Computed values

| formula | system | theory | remark | initial-state indium 1s core-electron binding energy minus its mean value in the film without defects [eV] | defect-induced initial-state shift in the In 1s binding energy of the same atom [eV] |
|---|---|---|---|---|---|
| amorphous indium zinc oxide with an atomic In:Zn ratio of 1:1 | In atom (bonded to 5 O; to 6 O without the defect; 2.49 Å from the defect) at an O vacancy (charge +2; the missing O was bonded to 1 In and 3 Zn; nearest metals Zn at 2.3 Å, Zn at 2.3 Å, Zn at 2.5 Å, In at 2.5 Å and Zn at 3.0 Å) | r2SCAN meta-GGA | not checked against measurements; a learned potential made the glass; without the cell's charged background, about 0.2 eV higher per unit of positive charge; with the core hole its sign may differ | 0.31 | 0.63 |
| amorphous In-Ga-Zn oxide (In:Ga:Zn = 2:1:2) | In atom (bonded to 5 O; 3.47 Å from the defect) at an O vacancy (charge +2; the missing O was bonded to 2 In, 1 Ga and 1 Zn; nearest metals Zn at 2.0 Å, Ga at 2.4 Å, In at 2.4 Å, In at 2.4 Å and Zn at 3.2 Å) | r2SCAN meta-GGA | not checked against measurements; a learned potential made the glass; includes a lasting rearrangement of the glass; without the cell's charged background, about 0.2 eV higher per unit of positive charge; with the core hole its sign may differ | 0.30 | 0.32 |
| a-InGaZnO₄ cooled at a rate of 270 × 10¹² K/s | In atom (bonded to 5 O; 3.50 Å from the defect) at interstitial H (charge -1; as H on metal; nearest metals Ga at 1.8 Å, Zn at 1.8 Å, Zn at 2.0 Å, Ga at 2.7 Å and In at 3.5 Å) | r2SCAN meta-GGA | not checked against measurements; a learned potential made the glass; usually not the lowest form at this charge; without the cell's charged background, about 0.2 eV higher per unit of positive charge; with the core hole its sign may differ | -0.27 | -0.31 |
| amorphous In-Ga oxide (In:Ga = 1:1) | In atom (bonded to 6 O; 3.76 Å from the defect) at an O vacancy holding two H (charge +2; as one H on metal and a hydroxyl; the missing O was bonded to 1 In and 2 Ga; nearest metals In at 2.0 Å, Ga at 2.2 Å, Ga at 2.2 Å, Ga at 3.2 Å and In at 3.3 Å) | r2SCAN meta-GGA | not checked against measurements; a learned potential made the glass; the structure isn't a minimum in HSE06; without the cell's charged background, about 0.2 eV higher per unit of positive charge; with the core hole its sign may differ | 0.16 | 0.29 |